Computed values

PBE run on CaMg4Y (space group P-6m2) finished: theoretical E_gap = 0.00 eV
PBEsol run on anatase TiO2 (space group I41/amd), at 4 GPa finished: theoretical E_gap = 2.04 eV [lab value: TiO2 (anatase, I41/amd) at ambient pressure: band gap = 3.2 eV]
PBE run on Ga3AlAs4 (space group Pm), +4.5% shear strain between [001] and [100] finished: theoretical E_gap = 0.37 eV [lab value: Ga0.75Al0.25As (alloy, F-43m): band gap = 1.81 eV (film, 300 K, direct, reflectivity)]
PBE run on bismuth telluride Bi2Te3, free-standing 2D crystal finished: theoretical E_gap = 0.95 eV